Relaxed structures from a DFT study of the reaction Y-O-H* + Sn(NMe2)4 → Y-O-Sn(NMe2)3* + HNMe2 (next cycle's ligand exchange; following O-H* + YCp3 → O-Y(C5H5)2* + CpH and then O-Y(C5H5)2* + H2O → O-Y(C5H5)(OH)* + CpH and then O-Y(C5H5)(OH)* + H2O → O-Y(OH)2* + CpH; the grafted Y is bonded to three O and one OH of the surface) on α-cristobalite SiO2(101) with 4.9 single silanols per nm²

They can include metastable forms, forms that only their symmetry keeps from distorting, and reference structures, such as a clean host or a free molecule. Many lattices were held, and may come from another functional. Learned potentials proposed many of the starting structures, and made any amorphous part.

A slab (8 C, 41 H, 4 N, 66 O, 32 Si, 1 Sn and 1 Y atoms), relaxed in r2SCAN+rVV10 with the first 40 atoms held:
153
Lattice="12.8567 0 0 -2.0524 12.6918 0 0 0 27.5" pbc="T T F"
H 7.08 2.814 6
H 3.353 5.987 6
H -0.375 9.16 6
H 8.755 12.333 6
H 1.73 0.184 6.474
H 10.859 3.357 6.474
H 7.132 6.53 6.474
H 3.405 9.703 6.474
O 5.86 1.102 7.332
O 2.133 4.275 7.332
O 11.262 7.448 7.332
O 7.535 10.621 7.332
Si 6.589 2.542 7.355
Si 2.862 5.715 7.355
Si -0.866 8.888 7.355
Si 8.264 12.061 7.355
Si 2.254 0.294 7.843
O 9.266 0.518 7.774
Si 11.383 3.467 7.843
O 5.539 3.691 7.774
Si 7.656 6.64 7.843
O 1.812 6.864 7.774
Si 3.929 9.813 7.843
O 10.942 10.037 7.774
O 0 2.816 7.898
O 9.129 5.989 7.898
O 5.402 9.162 7.898
O 1.675 12.335 7.898
Si 5.232 0.017 8.345
O 2.383 1.84 8.29
Si 1.505 3.19 8.345
O 11.512 5.013 8.29
Si 10.634 6.363 8.345
O 7.785 8.186 8.29
Si 6.907 9.536 8.345
O 4.058 11.358 8.29
O 7.806 2.577 8.414
O 4.078 5.75 8.414
O 0.351 8.923 8.414
O 9.48 12.096 8.414
Si 9.105 1.722 8.84
Si 5.381 4.896 8.846
O 10.41 2.672 8.869
O 6.681 5.853 8.862
Si 1.649 8.063 8.853
O 2.953 9.018 8.865
Si 10.778 11.237 8.856
O -0.775 12.192 8.865
O 5.292 0.624 9.842
O 10.66 7.009 9.823
O 6.904 10.203 9.82
O 1.523 3.762 9.86
O 8.878 1.134 10.326
O 5.212 4.316 10.337
O 1.445 7.458 10.335
O 10.558 10.674 10.355
Si 4.53 0.421 11.248
O 9.251 5.297 11.22
O 5.46 8.508 11.191
O 1.684 11.709 11.226
Si 0.906 3.535 11.336
Si 10.006 6.731 11.265
Si 6.247 9.916 11.26
O 0.088 2.131 11.366
O 3.601 1.697 11.534
O -0.105 4.764 11.643
O 8.958 7.91 11.617
O 5.2 11.093 11.663
Si 9.38 1.328 11.844
Si 5.69 4.553 11.864
Si 1.938 7.702 11.86
Si 11.061 10.824 11.89
O 10.826 0.65 12.055
O 7.161 3.926 12.114
O 3.408 7.067 12.082
O -0.328 10.2 12.072
O 5.829 6.123 12.223
O 2.066 9.27 12.185
O 9.527 2.88 12.259
Si 4.944 7.468 12.333
O -1.707 12.377 12.346
Si 12.353 1.056 12.417
Si 8.712 4.275 12.362
O 11.166 6.749 12.39
O 7.415 9.925 12.378
Si 1.211 10.639 12.387
O 5.657 0.397 12.462
O 2.04 3.537 12.486
Si 8.726 9.048 12.749
Si 4.986 12.268 12.738
O 8.297 0.574 12.786
Si 3.419 2.72 12.812
O 4.626 3.818 12.811
Si -0.354 5.912 12.757
O 0.9 6.927 12.835
O 10.009 10.027 12.836
O 8.949 4.952 13.828
O 5.131 8.17 13.792
O 1.456 11.271 13.817
O 12.474 1.724 13.904
H 9.864 4.933 14.149
O 3.42 1.911 14.17
O -0.712 5.226 14.195
H 6.027 8.148 14.159
O 8.355 8.35 14.174
O 4.668 11.691 14.249
H 8.718 7.473 14.345
H -0.2 4.448 14.444
H 4.825 10.752 14.429
H 6.236 3.045 14.497
H 11.836 1.433 14.567
H 7.664 1.989 14.591
H 7.961 12.339 14.569
Y 4.436 0.146 14.952
H 1.866 0.902 15.24
H 9.905 2.084 15.234
C 6.909 2.511 15.179
H -0.24 12.059 15.272
C 7.804 12.099 15.639
H 7.282 11.14 15.675
O 2.145 0.131 15.765
H 7.42 3.271 15.788
N 6.149 1.563 15.991
H 6.022 9.446 15.956
H 4.281 9.81 16.143
H 8.803 11.939 16.088
N 9.12 0.434 16.329
C 9.803 1.694 16.271
H 4.51 2.879 16.285
H 10.823 1.615 16.697
C 5.215 9.65 16.69
H 9.287 2.471 16.839
C 5.249 2.323 16.88
O 3.111 11.989 16.852
Sn 7.244 0.053 17.133
H 5.089 8.715 17.258
H 2.974 11.209 17.397
H 5.797 3.054 17.487
H 4.724 1.651 17.566
N 5.509 10.747 17.578
H 7.593 10.262 17.749
C 6.701 10.478 18.363
H 8.124 2.6 18.646
N 7.215 0.747 19.047
H 6.533 9.601 19.007
H 6.929 11.331 19.008
C 7.517 2.109 19.412
H 6.614 2.727 19.569
H 4.132 11.747 19.727
C 6.338 0.104 19.999
H 5.348 0.59 20.077
H 8.092 2.142 20.352
H 6.785 0.121 21.005

A slab (8 C, 41 H, 4 N, 66 O, 32 Si, 1 Sn and 1 Y atoms), relaxed in r2SCAN+rVV10 with the first 40 atoms held:
153
Lattice="12.8567 0 0 -2.0524 12.6918 0 0 0 27.5" pbc="T T F"
H 7.08 2.814 6
H 3.353 5.987 6
H -0.375 9.16 6
H 8.755 12.333 6
H 1.73 0.184 6.474
H 10.859 3.357 6.474
H 7.132 6.53 6.474
H 3.405 9.703 6.474
O 5.86 1.102 7.332
O 2.133 4.275 7.332
O 11.262 7.448 7.332
O 7.535 10.621 7.332
Si 6.589 2.542 7.355
Si 2.862 5.715 7.355
Si -0.866 8.888 7.355
Si 8.264 12.061 7.355
Si 2.254 0.294 7.843
O 9.266 0.518 7.774
Si 11.383 3.467 7.843
O 5.539 3.691 7.774
Si 7.656 6.64 7.843
O 1.812 6.864 7.774
Si 3.929 9.813 7.843
O 10.942 10.037 7.774
O 0 2.816 7.898
O 9.129 5.989 7.898
O 5.402 9.162 7.898
O 1.675 12.335 7.898
Si 5.232 0.017 8.345
O 2.383 1.84 8.29
Si 1.505 3.19 8.345
O 11.512 5.013 8.29
Si 10.634 6.363 8.345
O 7.785 8.186 8.29
Si 6.907 9.536 8.345
O 4.058 11.358 8.29
O 7.806 2.577 8.414
O 4.078 5.75 8.414
O 0.351 8.923 8.414
O 9.48 12.096 8.414
Si 9.108 1.72 8.852
O 10.407 2.678 8.866
Si 5.379 4.895 8.852
O 6.681 5.85 8.863
Si 1.649 8.066 8.855
O 2.956 9.017 8.864
Si 10.778 11.236 8.853
O -0.776 12.193 8.865
O 5.275 0.627 9.839
O 1.517 3.816 9.832
O 10.646 7.003 9.825
O 6.918 10.195 9.816
O 10.551 10.65 10.339
O 8.935 1.145 10.356
O 5.194 4.338 10.354
O 1.445 7.493 10.35
O 9.143 5.374 11.242
O 5.419 8.55 11.211
Si 6.219 9.957 11.243
Si 4.519 0.439 11.251
O 0 2.191 11.254
Si 0.834 3.586 11.272
Si 9.953 6.779 11.257
O 1.66 11.733 11.252
O 3.578 1.721 11.5
O -0.166 4.822 11.58
O 8.941 7.997 11.575
O 5.194 11.172 11.563
Si 9.367 1.384 11.899
Si 5.615 4.577 11.898
Si 1.891 7.749 11.889
Si 11.04 10.864 11.871
O -0.361 10.233 12.097
O 10.823 0.781 12.232
O 7.085 3.969 12.197
O 3.36 7.125 12.153
O 2.018 9.311 12.243
O -1.711 12.438 12.22
O 9.458 2.954 12.26
O 5.744 6.149 12.262
O 5.657 0.437 12.44
Si 12.392 1.13 12.396
O 1.962 3.57 12.427
Si 8.639 4.338 12.388
O 11.1 6.779 12.399
Si 4.901 7.522 12.363
O 7.369 9.975 12.38
Si 1.169 10.691 12.428
Si -0.413 5.936 12.73
Si 8.698 9.115 12.725
Si 4.97 12.286 12.709
O 8.268 0.617 12.818
Si 3.321 2.729 12.766
O 4.545 3.815 12.83
O 0.835 6.956 12.833
O 9.963 10.111 12.829
O 5.127 8.249 13.812
O -0.158 1.77 13.869
O 8.904 5.011 13.856
O 1.4 11.343 13.85
H 0.784 1.782 14.104
O 3.168 1.909 14.112
H 9.831 5.004 14.141
O -0.756 5.193 14.146
H 6.045 8.264 14.122
O 8.334 8.379 14.137
H 4.64 10.587 14.109
O 4.736 11.551 14.157
H 6.233 2.571 14.287
H -0.352 4.33 14.293
H 8.694 7.496 14.28
Y 4.073 0.225 15.141
H 7.275 1.447 15.191
C 6.631 2.329 15.28
H 4.431 3.713 15.501
H 7.271 3.171 15.583
H 6.045 11.961 16.082
N 5.524 2.071 16.22
C 4.757 3.301 16.46
H 4.177 11.484 16.478
O 2.763 0.251 16.817
O 3.461 12.057 16.771
H 1.832 0.473 16.866
H 7.609 12.104 16.859
H 3.861 3.069 17.042
H 5.332 4.07 16.992
C 6.538 11.949 17.056
H 6.436 10.942 17.495
H 7.329 3.763 17.761
N 8.105 0.315 17.919
Sn 6.193 1.031 17.92
H 3.686 0.246 18.131
H 9.97 0.731 18.787
C 7.319 3.659 18.849
N 4.303 0.401 18.984
H 2.824 11.076 18.998
C 8.941 0.481 19.088
H 8.366 3.513 19.173
H 3.618 2.367 19.325
N 6.44 2.586 19.268
H 6.984 4.622 19.266
H 8.572 1.291 19.716
C 2.37 11.797 19.677
H 6.946 12.258 19.704
C 3.558 1.384 19.791
H 2.509 1.074 19.858
H 1.379 11.434 19.969
H 2.985 11.901 20.574
C 6.483 2.404 20.701
H 3.968 1.452 20.798
H 6.053 1.445 21
H 7.512 2.429 21.102
H 5.923 3.197 21.225

A slab (8 C, 41 H, 4 N, 66 O, 32 Si, 1 Sn and 1 Y atoms), relaxed in r2SCAN+rVV10 with the first 40 atoms held:
153
Lattice="12.8567 0 0 -2.0524 12.6918 0 0 0 27.5" pbc="T T F"
H 7.08 2.814 6
H 3.353 5.987 6
H -0.375 9.16 6
H 8.755 12.333 6
H 1.73 0.184 6.474
H 10.859 3.357 6.474
H 7.132 6.53 6.474
H 3.405 9.703 6.474
O 5.86 1.102 7.332
O 2.133 4.275 7.332
O 11.262 7.448 7.332
O 7.535 10.621 7.332
Si 6.589 2.542 7.355
Si 2.862 5.715 7.355
Si -0.866 8.888 7.355
Si 8.264 12.061 7.355
Si 2.254 0.294 7.843
O 9.266 0.518 7.774
Si 11.383 3.467 7.843
O 5.539 3.691 7.774
Si 7.656 6.64 7.843
O 1.812 6.864 7.774
Si 3.929 9.813 7.843
O 10.942 10.037 7.774
O 0 2.816 7.898
O 9.129 5.989 7.898
O 5.402 9.162 7.898
O 1.675 12.335 7.898
Si 5.232 0.017 8.345
O 2.383 1.84 8.29
Si 1.505 3.19 8.345
O 11.512 5.013 8.29
Si 10.634 6.363 8.345
O 7.785 8.186 8.29
Si 6.907 9.536 8.345
O 4.058 11.358 8.29
O 7.806 2.577 8.414
O 4.078 5.75 8.414
O 0.351 8.923 8.414
O 9.48 12.096 8.414
Si 9.109 1.72 8.851
O 10.407 2.68 8.866
Si 5.378 4.895 8.854
O 6.682 5.849 8.865
Si 1.65 8.067 8.858
O 2.957 9.017 8.864
Si 10.776 11.237 8.852
O -0.776 12.19 8.866
O 1.515 3.828 9.824
O 10.643 6.998 9.828
O 6.951 10.184 9.816
O 5.265 0.613 9.851
O 10.525 10.657 10.337
O 8.94 1.147 10.355
O 5.192 4.344 10.362
O 1.45 7.513 10.363
O 0.021 2.178 11.239
O 9.143 5.362 11.248
O 5.425 8.536 11.192
Si 6.23 9.941 11.226
Si 4.537 0.405 11.281
Si 0.831 3.586 11.26
Si 9.951 6.769 11.26
O 1.657 11.711 11.26
O 5.211 11.164 11.506
O 3.605 1.688 11.568
O -0.184 4.809 11.574
O 8.936 7.984 11.582
Si 9.37 1.378 11.898
Si 5.611 4.577 11.908
Si 1.884 7.756 11.909
Si 11.02 10.857 11.867
O -0.385 10.207 12.061
O 10.833 0.786 12.229
O 7.079 3.967 12.209
O 3.36 7.147 12.172
O -1.713 12.427 12.234
O 9.45 2.945 12.274
O 5.738 6.149 12.279
O 1.992 9.311 12.302
Si 12.402 1.13 12.39
O 1.969 3.589 12.4
Si 8.635 4.331 12.397
O 11.098 6.772 12.402
Si 4.906 7.529 12.361
O 7.359 9.956 12.386
Si 1.127 10.688 12.435
O 5.674 0.354 12.47
Si -0.418 5.921 12.73
Si 8.691 9.101 12.732
Si 5.007 12.23 12.702
O 8.278 0.595 12.809
Si 3.31 2.742 12.785
O 4.543 3.817 12.845
O 0.834 6.935 12.835
O 9.95 10.106 12.834
O 5.164 8.282 13.797
O -0.146 1.792 13.853
O 8.901 5.007 13.864
O 1.268 11.376 13.852
H 4.906 10.43 14.014
H 0.8 1.847 14.075
H 9.831 5.004 14.143
O -0.762 5.173 14.142
H 6.084 8.255 14.104
O 8.329 8.362 14.144
O 4.906 11.398 14.11
O 3.077 1.978 14.155
H 6.011 2.621 14.342
H -0.379 4.296 14.271
H 8.679 7.471 14.272
H 7.115 1.389 14.987
Y 3.77 0.233 15.232
C 6.489 2.248 15.253
H 7.16 3.042 15.614
H 4.002 11.486 15.742
H 4.268 3.528 15.856
N 5.472 1.857 16.247
H 6.512 10.703 16.232
O 3.353 11.809 16.39
C 4.732 3.034 16.717
O 2.662 0.194 17.041
H 7.803 12.68 17.035
H 5.362 3.769 17.235
H 5.069 10.221 17.154
C 6.042 10.707 17.229
H 1.747 0.273 17.312
H 3.929 2.725 17.392
Sn 6.325 0.537 17.678
H 7.31 3.471 17.748
N 5.923 12.04 17.787
H 6.672 10.089 17.886
C 7.22 12.66 17.971
H 1.764 12.577 18.203
H 9.167 0.995 18.323
H 2.93 10.533 18.505
H 7.815 12.107 18.715
H 8.65 3.11 18.841
C 7.548 3.165 18.767
N 2.542 12.553 18.918
N 6.903 1.917 19.111
H 7.226 3.978 19.44
C 2.696 11.156 19.367
H 4.091 1.769 19.657
H 1.766 10.804 19.826
C 4.142 0.741 20.011
H 3.504 11.086 20.099
H 3.152 0.417 20.35
C 7.38 1.415 20.38
H 8.483 1.373 20.439
H 7.019 0.4 20.57
H 4.838 0.699 20.848
H 7.04 2.054 21.213

A slab (8 C, 41 H, 4 N, 66 O, 32 Si, 1 Sn and 1 Y atoms), relaxed in r2SCAN+rVV10 with the first 40 atoms held:
153
Lattice="12.8567 0 0 -2.0524 12.6918 0 0 0 27.5" pbc="T T F"
H 7.08 2.814 6
H 3.353 5.987 6
H -0.375 9.16 6
H 8.755 12.333 6
H 1.73 0.184 6.474
H 10.859 3.357 6.474
H 7.132 6.53 6.474
H 3.405 9.703 6.474
O 5.86 1.102 7.332
O 2.133 4.275 7.332
O 11.262 7.448 7.332
O 7.535 10.621 7.332
Si 6.589 2.542 7.355
Si 2.862 5.715 7.355
Si -0.866 8.888 7.355
Si 8.264 12.061 7.355
Si 2.254 0.294 7.843
O 9.266 0.518 7.774
Si 11.383 3.467 7.843
O 5.539 3.691 7.774
Si 7.656 6.64 7.843
O 1.812 6.864 7.774
Si 3.929 9.813 7.843
O 10.942 10.037 7.774
O 0 2.816 7.898
O 9.129 5.989 7.898
O 5.402 9.162 7.898
O 1.675 12.335 7.898
Si 5.232 0.017 8.345
O 2.383 1.84 8.29
Si 1.505 3.19 8.345
O 11.512 5.013 8.29
Si 10.634 6.363 8.345
O 7.785 8.186 8.29
Si 6.907 9.536 8.345
O 4.058 11.358 8.29
O 7.806 2.577 8.414
O 4.078 5.75 8.414
O 0.351 8.923 8.414
O 9.48 12.096 8.414
Si 9.109 1.72 8.852
O 10.407 2.679 8.866
Si 5.379 4.895 8.854
O 6.682 5.849 8.865
Si 1.65 8.067 8.858
O 2.957 9.017 8.864
Si 10.775 11.237 8.852
O -0.776 12.19 8.866
O 5.265 0.616 9.849
O 1.514 3.825 9.825
O 10.646 7.002 9.826
O 6.949 10.184 9.817
O 10.521 10.658 10.336
O 8.94 1.147 10.356
O 5.194 4.343 10.362
O 1.453 7.511 10.363
O 0.021 2.179 11.246
O 9.141 5.366 11.238
O 5.422 8.542 11.197
Si 6.23 9.945 11.229
Si 4.536 0.408 11.279
Si 0.832 3.587 11.262
Si 9.951 6.771 11.256
O 1.657 11.713 11.254
O 5.216 11.171 11.512
O 3.601 1.689 11.568
O -0.183 4.81 11.576
O 8.935 7.986 11.577
Si 9.369 1.383 11.9
Si 5.613 4.578 11.909
Si 1.884 7.758 11.909
Si 11.018 10.857 11.865
O -0.386 10.206 12.052
O 10.83 0.787 12.233
O 7.082 3.971 12.213
O 3.359 7.149 12.179
O -1.715 12.426 12.235
O 9.454 2.952 12.269
O 5.737 6.151 12.277
O 1.992 9.314 12.298
Si 12.4 1.129 12.394
O 1.97 3.591 12.403
Si 8.638 4.337 12.392
O 11.096 6.773 12.399
Si 4.906 7.531 12.365
O 7.36 9.957 12.388
Si 1.125 10.689 12.427
O 5.672 0.36 12.467
Si -0.42 5.924 12.729
Si 8.692 9.1 12.73
Si 5.005 12.239 12.706
O 8.274 0.608 12.814
Si 3.311 2.744 12.787
O 4.546 3.816 12.846
O 0.832 6.939 12.835
O 9.951 10.104 12.834
O 5.167 8.279 13.802
O 1.259 11.378 13.844
O -0.15 1.785 13.861
O 8.911 5.023 13.852
H 4.903 10.443 14.022
H 0.796 1.85 14.079
H 9.84 5.018 14.131
O -0.766 5.179 14.143
H 6.09 8.254 14.104
O 8.335 8.356 14.141
O 4.899 11.411 14.116
O 3.08 1.982 14.158
H -0.383 4.303 14.275
H 8.672 7.458 14.255
H 5.975 2.65 14.441
H 7.062 1.383 15.049
Y 3.742 0.227 15.235
C 6.448 2.242 15.341
H 7.127 3.015 15.731
H 3.97 11.47 15.757
H 4.208 3.499 15.936
H 6.442 10.707 16.243
N 5.421 1.834 16.319
O 3.307 11.784 16.395
C 4.674 3.003 16.796
H 9.75 0.033 17.039
O 2.594 0.167 17.016
H 5.033 10.178 17.191
H 1.672 0.228 17.267
H 5.298 3.739 17.318
C 5.997 10.687 17.251
H 3.872 2.685 17.469
Sn 6.244 0.482 17.74
N 5.86 12.007 17.833
H 6.657 10.075 17.884
H 7.177 3.429 17.959
C 7.145 12.659 17.991
H 1.669 12.509 18.19
H 9.072 0.982 18.376
H 2.811 10.447 18.439
H 7.778 12.105 18.702
N 2.432 12.454 18.92
H 8.514 3.029 19.044
C 7.412 3.078 18.965
N 6.774 1.809 19.243
C 2.567 11.039 19.32
H 3.967 1.642 19.719
H 7.078 3.853 19.673
H 1.626 10.68 19.748
C 4.012 0.601 20.036
H 3.36 10.935 20.063
H 3.015 0.265 20.343
H 8.359 1.184 20.531
C 7.257 1.251 20.487
H 6.875 0.238 20.645
H 4.69 0.527 20.884
H 6.939 1.868 21.345

A slab (6 C, 34 H, 3 N, 66 O, 32 Si, 1 Sn and 1 Y atoms), relaxed in r2SCAN+rVV10 with the first 40 atoms held:
143
Lattice="12.8567 0 0 -2.0524 12.6918 0 0 0 27.5" pbc="T T F"
H 7.08 2.814 6
H 3.353 5.987 6
H -0.375 9.16 6
H 8.755 12.333 6
H 1.73 0.184 6.474
H 10.859 3.357 6.474
H 7.132 6.53 6.474
H 3.405 9.703 6.474
O 5.86 1.102 7.332
O 2.133 4.275 7.332
O 11.262 7.448 7.332
O 7.535 10.621 7.332
Si 6.589 2.542 7.355
Si 2.862 5.715 7.355
Si -0.866 8.888 7.355
Si 8.264 12.061 7.355
Si 2.254 0.294 7.843
O 9.266 0.518 7.774
Si 11.383 3.467 7.843
O 5.539 3.691 7.774
Si 7.656 6.64 7.843
O 1.812 6.864 7.774
Si 3.929 9.813 7.843
O 10.942 10.037 7.774
O 0 2.816 7.898
O 9.129 5.989 7.898
O 5.402 9.162 7.898
O 1.675 12.335 7.898
Si 5.232 0.017 8.345
O 2.383 1.84 8.29
Si 1.505 3.19 8.345
O 11.512 5.013 8.29
Si 10.634 6.363 8.345
O 7.785 8.186 8.29
Si 6.907 9.536 8.345
O 4.058 11.358 8.29
O 7.806 2.577 8.414
O 4.078 5.75 8.414
O 0.351 8.923 8.414
O 9.48 12.096 8.414
Si 5.383 4.895 8.842
Si 10.775 11.239 8.849
Si 9.106 1.72 8.851
O 10.409 2.674 8.867
O 6.679 5.857 8.861
Si 1.65 8.06 8.851
O 2.95 9.021 8.865
O -0.773 12.187 8.868
O 5.283 0.662 9.823
O 10.685 7.014 9.818
O 6.873 10.203 9.83
O 1.528 3.753 9.864
O 5.23 4.297 10.324
O 1.472 7.414 10.319
O 10.505 10.677 10.338
O 8.915 1.143 10.352
Si 4.528 0.433 11.226
O 9.271 5.288 11.19
O 1.702 11.707 11.161
Si 0.918 3.511 11.343
Si 10.029 6.717 11.253
O 5.449 8.544 11.252
Si 6.26 9.938 11.3
O 0.097 2.108 11.36
O 3.579 1.681 11.57
O 8.971 7.889 11.597
O -0.094 4.741 11.656
Si 5.72 4.551 11.844
Si 1.968 7.67 11.841
Si 11.068 10.791 11.848
O 5.253 11.119 11.785
Si 9.423 1.345 11.876
O -0.32 10.144 11.919
O 10.866 0.669 12.112
O 7.187 3.915 12.106
O 3.433 7.045 12.114
O 2.097 9.251 12.103
O 5.874 6.127 12.166
O 9.571 2.902 12.272
Si 8.733 4.282 12.348
Si 1.207 10.595 12.263
O -1.664 12.332 12.347
O 5.656 0.415 12.417
O 11.182 6.736 12.385
Si 4.973 7.452 12.358
O 7.466 9.916 12.381
Si 12.412 1.035 12.453
O 2.054 3.534 12.493
Si 8.762 9.016 12.738
O 8.316 0.628 12.834
Si 3.448 2.744 12.829
O 4.647 3.843 12.792
Si -0.336 5.901 12.758
O 0.914 6.927 12.826
O 10.057 9.983 12.83
Si 4.983 12.346 12.791
O 1.359 11.191 13.718
O 8.958 5.004 13.798
O 5.186 8.068 13.849
O 12.577 1.646 13.944
H 9.865 4.963 14.139
O 3.507 1.991 14.215
O -0.682 5.237 14.209
H 8.695 7.373 14.248
H 6.099 8.08 14.168
O 8.423 8.297 14.163
O 4.537 11.927 14.331
H -0.217 4.423 14.435
H -0.507 12.171 14.407
H 0.381 1.224 14.529
Y 4.115 0.068 14.917
H 5.075 11.332 14.861
H 2.073 8.372 15.08
O -0.377 12.672 15.228
H -0.408 9.444 15.365
H 10.781 10.028 15.498
H 3.238 9.563 15.684
C 2.716 8.636 15.937
H 3.472 7.846 16.034
H -0.567 11.952 15.98
C -1.202 9.7 16.075
H 11.37 8.789 16.62
H 0.557 7.243 16.748
O 2.216 12.007 16.854
N -0.758 10.776 16.968
N 1.982 8.781 17.181
H 10.203 11.591 17.382
C 1.256 7.575 17.534
H 1.961 6.749 17.709
Sn 1.207 10.585 17.691
C -1.802 11.152 17.919
H 0.686 7.717 18.458
H 10.676 10.291 18.489
H -1.42 11.889 18.628
N 1.061 10.951 19.682
H 2.662 12.307 19.661
H -0.416 9.487 20.01
C 2.22 11.555 20.319
C 0.463 9.915 20.504
H 3.003 10.824 20.584
H 1.153 9.089 20.747
H 1.911 12.056 21.247
H 0.122 10.345 21.457

A slab (6 C, 34 H, 3 N, 66 O, 32 Si, 1 Sn and 1 Y atoms), relaxed in r2SCAN+rVV10 with the first 40 atoms held:
143
Lattice="12.8567 0 0 -2.0524 12.6918 0 0 0 27.5" pbc="T T F"
H 7.08 2.814 6
H 3.353 5.987 6
H -0.375 9.16 6
H 8.755 12.333 6
H 1.73 0.184 6.474
H 10.859 3.357 6.474
H 7.132 6.53 6.474
H 3.405 9.703 6.474
O 5.86 1.102 7.332
O 2.133 4.275 7.332
O 11.262 7.448 7.332
O 7.535 10.621 7.332
Si 6.589 2.542 7.355
Si 2.862 5.715 7.355
Si -0.866 8.888 7.355
Si 8.264 12.061 7.355
Si 2.254 0.294 7.843
O 9.266 0.518 7.774
Si 11.383 3.467 7.843
O 5.539 3.691 7.774
Si 7.656 6.64 7.843
O 1.812 6.864 7.774
Si 3.929 9.813 7.843
O 10.942 10.037 7.774
O 0 2.816 7.898
O 9.129 5.989 7.898
O 5.402 9.162 7.898
O 1.675 12.335 7.898
Si 5.232 0.017 8.345
O 2.383 1.84 8.29
Si 1.505 3.19 8.345
O 11.512 5.013 8.29
Si 10.634 6.363 8.345
O 7.785 8.186 8.29
Si 6.907 9.536 8.345
O 4.058 11.358 8.29
O 7.806 2.577 8.414
O 4.078 5.75 8.414
O 0.351 8.923 8.414
O 9.48 12.096 8.414
Si 5.382 4.896 8.843
Si 10.773 11.237 8.848
Si 9.107 1.72 8.851
O 10.409 2.675 8.866
O 6.679 5.857 8.862
Si 1.65 8.061 8.85
O 2.951 9.022 8.865
O -0.774 12.186 8.869
O 5.286 0.668 9.822
O 10.685 7.014 9.818
O 6.876 10.199 9.831
O 1.527 3.754 9.864
O 5.226 4.301 10.327
O 1.472 7.424 10.322
O 10.493 10.658 10.329
O 8.927 1.144 10.354
O 1.708 11.705 11.142
Si 4.526 0.434 11.22
O 9.262 5.298 11.191
Si 0.915 3.518 11.343
Si 10.026 6.724 11.254
O 5.46 8.546 11.27
Si 6.27 9.939 11.303
O 0.09 2.118 11.365
O 3.575 1.676 11.574
O 8.973 7.899 11.598
O -0.095 4.75 11.652
Si 5.714 4.551 11.849
Si 1.965 7.68 11.845
Si 11.068 10.785 11.834
O 5.259 11.125 11.774
Si 9.429 1.354 11.879
O -0.319 10.137 11.885
O 10.87 0.681 12.136
O 7.183 3.916 12.106
O 3.43 7.054 12.115
O 2.094 9.26 12.118
O 5.864 6.125 12.18
Si 1.197 10.604 12.247
O 9.57 2.912 12.27
Si 8.728 4.289 12.348
O -1.66 12.329 12.299
O 5.651 0.41 12.42
O 11.178 6.738 12.389
Si 4.969 7.454 12.372
O 7.476 9.93 12.384
Si 12.427 1.027 12.451
O 2.053 3.539 12.492
Si 8.769 9.024 12.743
O 8.314 0.639 12.83
Si 3.44 2.742 12.832
O 4.647 3.832 12.795
Si -0.337 5.906 12.757
O 0.912 6.932 12.825
O 10.071 9.983 12.836
Si 4.99 12.348 12.781
O 1.324 11.222 13.697
O 8.951 5.009 13.8
O 5.17 8.065 13.867
O -0.227 1.606 13.951
H 9.856 4.964 14.142
O 3.489 1.987 14.219
O -0.677 5.238 14.208
H 6.082 8.078 14.189
O 8.42 8.303 14.164
H 8.7 7.382 14.254
O 4.539 11.923 14.317
H -0.207 4.427 14.434
H 0.452 1.174 14.502
H -0.093 9.287 14.568
H -0.457 11.875 14.781
Y 4.185 0.071 14.863
H 5.058 11.324 14.861
H 2.167 8.363 15.14
O -0.318 12.612 15.396
H -0.925 8.056 15.535
C -0.426 9.036 15.586
H -1.18 9.77 15.887
H 1.301 7.057 15.967
C 1.715 8.066 16.1
H -0.534 12.24 16.337
N 0.667 8.975 16.543
H 2.514 8.005 16.847
O 2.4 12.008 16.787
Sn 1.292 10.609 17.574
N -0.471 11.691 17.891
H 11.136 9.99 17.971
H 2.652 0.788 18.192
H 10.353 11.517 18.417
C -1.573 10.94 18.489
C 1.82 0.238 18.638
H 0.926 0.872 18.599
H 1.084 8.162 19.289
N 2.177 9.954 19.259
H 3.527 11.559 19.289
H 2.835 7.941 19.465
H 4.295 9.97 19.459
H -1.399 10.723 19.554
H 2.053 0.051 19.697
C 1.987 8.597 19.725
C 3.405 10.565 19.724
H 1.88 8.574 20.82
H 3.395 10.668 20.819
